First-principles data

Within r²SCAN with HSE06 band edges, the Y_Ti defect in rutile (TiO2) (remark: less sure for a partly filled d or f shell; the host's gap is unsure; the carriers probably lie mostly on the host's atoms; this method missed its lab check) is found to have a transition level ε(+/-) measured from the VBM of 0.43 eV and a transition level ε(+/-) measured down from the CBM of 2.95 eV.
Within harmonic transition-state theory on rev-vdW-DF2, surface decomposition of WO2I2* to WO2I* + I* on the Si termination of tetragonal-phase WSi2(112) (remark: this method missed its lab check on barriers; the surface itself rearranges; the saddle is mainly another motion than the bond's breaking) is found to have a decadic logarithm of the forward rate coefficient in s⁻¹ at 200 °C of 11.1, a decadic logarithm of the forward rate coefficient in s⁻¹ at 300 °C of 11.3 and a decadic logarithm of the forward rate coefficient in s⁻¹ at 400 °C of 11.5.
Pd segregated to the coincidence interface between Mo(001) and TiN(001) (one solute atom per 0.79 nm², matched at 8:9 surface cells, rotated by 45°, TiN strained by -0.7% and -0.7%) was studied in r2SCAN (remark: not checked against measurements; an idealized interface, with no sites tried inside the TiN), where its ΔE_seg for the most stable segregation site, bulk Mo substitutional reference (negative = attractive) equals -2.66 eV.
the gas-phase dissociative electron attachment e⁻ + BCl(OH)2 → B(OH)2 + Cl⁻ was studied in r²SCAN-D4//ωB97X-D3(BJ) (remark: not checked against measurements), where its thermodynamic energy threshold E_thr at 0 K equals 1.53 eV.
The reaction Ru(tmm)(CO)3 → Ru(CO)3* + tmm* (Ru(tmm)(CO)3 = tricarbonyl(trimethylenemethane)ruthenium) at a full inhibitor layer of butanethiol (bound by BuSH → C4H9S* + H*; 5.1 per nm²), less one molecule per cell, on bare C54-phase TiSi2(001) (1.57 nm² cell, gas at 10 Pa) was studied in transition-state theory on optB88-vdW//r²SCAN+rVV10 (remark: not checked against measurements; from a constrained structure, not a true saddle; the slab has a lower form; with estimated vibrations), where its log10 of the forward rate constant from the adsorbed state (s⁻¹) at 250 °C equals -25.3.
Within HSE06 on r²SCAN geometries, an In atom (bonded to 5 O; to 6 O without the defect; 2.79 Å from the defect) at interstitial H (charge +1; as a hydroxyl; nearest metals Ga at 2.4 Å, In at 2.7 Å, Ga at 2.8 Å, In at 2.8 Å and In at 2.8 Å) in amorphous In-Ga-Zn oxide (In:Ga:Zn = 4:2:3) (remark: such values missed their lab check, which had only other elements; a learned potential made the glass) is found to have a nuclear quadrupole interaction constant C_Q(¹¹⁵In) of -326 MHz.
Within HSE06 (relaxed in HSE06), a-In2O3 with interstitial O (at a site where it rests at charge 0 as a peroxide ion, with O bonded to In at 2.15 Å, In at 2.40 Å, and O bonded to In at 2.20 Å, In at 2.23 Å, In at 2.26 Å, Fermi level at the conduction band minimum, against ½O2) (remark: a learned potential made the glass; not checked against measurements, and a related check on crystals missed; one site in one model) is found to have a formation energy in charge state 0 of 0.99 eV, a formation energy in charge state -1 of 1.08 eV and a formation energy in charge state -2 of 0.14 eV.
An In atom (neighbours O at 2.02, 2.10, 2.12, 2.14 and 2.43 Å; nearest metal Zn at 2.89 Å; 2.45 Å from the defect) at an O vacancy (charge +2; the missing O was bonded to 2 In and 1 Zn; nearest metals Zn at 2.0 Å, In at 2.5 Å, In at 2.6 Å, Zn at 2.8 Å and Zn at 3.0 Å) in melt-quenched amorphous InGaZnO4 (quench rate 270 K/ps) was studied in r2SCAN (remark: such values missed their lab check, which had only other elements; a learned potential made the glass; includes a lasting rearrangement of the glass), where its nuclear quadrupole interaction constant C_Q(¹¹⁵In) equals -131 MHz and its electric field gradient asymmetry parameter equals 0.73.
Within scalar-relativistic r²SCAN, an isolated neutral He–Ni atom pair (lowest electronic state found, relative to the separate atoms) (remark: not checked against measurements) is found to have an interaction energy at a separation of 0.05 Å of 11066.2 eV, an interaction energy at a separation of 0.07 Å of 6963.8 eV, an interaction energy at a separation of 0.1 Å of 4096.8 eV, an interaction energy at a separation of 0.125 Å of 2874.8 eV, an interaction energy at a separation of 0.15 Å of 2114.8 eV and an interaction energy at a separation of 0.2 Å of 1235.2 eV.
Within PBE0-D3(BJ), the gas-phase reaction Rh(acac)3 + H2O → Rh(OH)(acac)2 + Hacac (acac: acetylacetonato) is found to have a transition-state imaginary wavenumber (magnitude) of 548 cm^-1, a breaking O-H bond length in the transition state of 1.452 Å, a breaking Rh-O bond length in the transition state of 2.098 Å, a dTS(O-H), forming bond of 1.091 Å and a dTS(Rh-O), forming bond of 1.982 Å.
the gas-phase reaction SnMe3(hmds) → SnMe3 + hmds (hmds: bis(trimethylsilyl)amido) was studied in PBE0-D3(BJ) (remark: not checked against measurements), where its DH_298 (bond dissociation enthalpy) equals 335.2 kJ mol⁻¹ and its molar reaction entropy Δ_rS_m at 298 K and 1 bar equals 221 J/(mol K).
the gas-phase reaction HfI4 + Si(NH2)4 → Hf(NH2)I3 + SiI(NH2)3 (second reactant: a molecular model of an amino group; surface modeled: silicon nitride) was studied in ωB97X-D3(BJ) (remark: the pair has a much lower bound form, so the molecule may stay on the site instead), where its reaction entropy change ΔS at 298 K and a pressure of 1 bar equals 72.9 J/(mol K) and its ZPE contribution to the enthalpy of reaction equals -6.6 kJ mol⁻¹.
the first transition state in the aqueous cleavage of the Si-O bond of Si((CH2)3NH2)(OH)2-OSiH3 (a cluster model of a low-k film or a silane's monolayer) by HF (3 further explicit waters, etchant at 1 mol/L, associative path; at this point: Si-F forms) was studied in B3LYP-D4/C-PCM, where its r(Si–O_leaving) equals 1.683 Å, its unsigned wavenumber of the imaginary mode equals 146 cm^-1, its r(Si–F, forming) equals 2.215 Å and its forming bond–leaving group bond angle equals 174 degrees.
Within r²SCAN + SOC + Boltzmann transport with a constant mean free path, TaMoN [P4/nmm] (r2SCAN structure) (remark: the same calculation in r2SCAN missed its lab check; the lattice has imaginary phonons at 295 K in one or more functionals; so anisotropic that a polycrystal's value can lie far from the mean) is found to have a weak-field ordinary Hall coefficient at 295 K with the magnetic field along the a axis of -2.31 ×10⁻¹⁰ m³/C, a low-field ordinary Hall coefficient RH at 295 K for B ∥ c of -0.971 ×10⁻¹⁰ m³/C and a direction-averaged ordinary low-field Hall coefficient RH at 295 K (negative for electrons) of -1.86 ×10⁻¹⁰ m³/C.
Within LAK on r²SCAN geometries, an O atom (bonded to 2 Ga and 1 Zn; 3.32 Å from the defect) at an O vacancy (charge 0; the missing O was bonded to 1 In and 2 Zn; nearest metals Zn at 1.6 Å, Zn at 1.7 Å, In at 1.9 Å, Zn at 3.0 Å and Zn at 3.0 Å) in amorphous In-Ga-Zn oxide (In:Ga:Zn = 1:3:6) (remark: such values missed their lab check; a learned potential made the glass) is found to have an electric quadrupole coupling constant C_Q of the O-17 nucleus of 4.84 MHz.
3-atom Ru nucleus on a Ti(0001) substrate (lowest form found, unreacted with the surface) was studied in PBEsol (remark: the same calculation in r2SCAN+rVV10 missed its lab check; includes a change of the slab's own moment; the program warned about an electronic state; the slab's magnetism may be an artefact), where its Eb/n relative to isolated adatoms (positive = attractive) equals -0.07 eV, its energy to remove one atom from the cluster as an isolated adatom equals -0.06 eV, its excess energy per atom relative to the bulk metal equals -0.12 eV and its energy released per atom on forming the adsorbed cluster from free gas-phase atoms (positive if exothermic) equals 7.89 eV.
Within rev-vdW-DF2, the reaction Ru(chd)(CO)3* + O* → Ru(chd)(CO)2* + CO2* on Ru(0001) (chd: 1,3-cyclohexadiene) (remark: this method missed its lab check; only an estimate, as no saddle converged) is found to have an activation barrier with respect to the separately adsorbed reactants of 1.57 eV.
V_O defect in the interface region of a-SiO2 on a-InGaZnO4, interface model 2 (0.4 Å into the amorphous SiO2 from interface 1) was studied in HISS (remark: one site in one model; shallow levels aren't counted; includes a wider rearrangement of the stack), where its most stable defect charge state with the Fermi energy at the amorphous InGaZnO4 valence-band edge equals 2 e and its q(EF = E_CBM), a-InGaZnO4 equals 0.00 e.
Within HSE06, the C_Hf defect in monoclinic HfO2 (charge -4, C relaxed off the site, like an interstitial beside a vacancy) is found to have a distance r(C–O) to the nearest O (counting atoms neighbouring C or its initial position) of 1.44 Å, a C–O bond-stretching force constant (closest O atom among the neighbours of C and of its original site) of 13.5 eV/Å², a 2nd shortest C–O distance, counting neighbors of C and of its unrelaxed position of 1.45 Å, a k_stretch(C–O) for the 2nd nearest O neighbouring C or its starting site of 12.4 eV/Å², a distance r(C–Hf) to the nearest Hf (counting atoms neighbouring C or its initial position) of 2.20 Å and a C–Hf bond-stretching force constant (closest Hf atom among the neighbours of C and of its original site) of 11.1 eV/Å².
the gas-phase bond fission of GaCl2(OH) yielding GaCl(OH) + Cl was studied in ωB97M-V//ωB97X-D3(BJ) (remark: not checked against measurements), where its BDE(0 K) equals 4.18 eV.
An O atom (bonded to 3 Ga; 2.81 Å from the defect) at an O vacancy (charge 0; the missing O was bonded to 3 Ga; nearest metals Ga at 1.5 Å, Ga at 1.6 Å, Ga at 2.2 Å, Ga at 3.4 Å and Ga at 3.7 Å) in amorphous GaZnO_x (Ga/Zn = 5/1) was studied in r2SCAN (remark: such values missed their lab check; a learned potential made the glass), where its electric quadrupole coupling constant C_Q of the O-17 nucleus equals 4.51 MHz and its electric field gradient asymmetry parameter equals 0.43.
an N dangling bond (backed by three Ga) near the interface of SiO2 on the polar faces of GaN (1.0 Å into the GaN from interface 2, the N face, (000-1), of GaN against SiO2, total charge 0, reaction: N• + H2 → N-H + H) was studied in LC-ωPBE (remark: one path at one site in one model; the products have a lower arrangement; not checked against measurements), where its reverse activation energy equals 1.22 eV.
the conversion of adsorbed (CH3)3CNH2 and adsorbed oxygen into adsorbed CH3C(CH2)(CH3)NH2 and adsorbed OH on W(110) was studied in rev-vdW-DF2 (remark: not checked against measurements), where its reaction energy E_rxn, non-interacting separate adsorbates equals 0.62 eV.
The reaction O-[C4H12NSi]* + Ru(acac)3 → O-Ru(acac)2* + [C4H12NSi]acac (Ru(acac)3 = tris(acetylacetonato)ruthenium) at a full inhibitor layer of bis(dimethylamino)dimethylsilane (bound by SiMe2(NMe2)2 + H* → SiC4H12N* + C2H7N; 0.7 per nm²) on SiOCH, modeled as methylated amorphous SiO2 with 2.8 Si-CH3 and 1.4 OH per nm² (1.45 nm² cell) was studied in r²SCAN+rVV10 (remark: not checked against measurements; a higher saddle may lie on the way; one patch of a glass that a learned potential made; the slab may have a lower form), where its ΔE‡ relative to the separated reactants equals 2.49 eV.